We ran DFT-r2SCAN on Si: silicon with 1 N and 1 H added, and 3 Si removed, in charge state −2, structure 47e466 and found that its net change in energy since the start is -1.98 eV.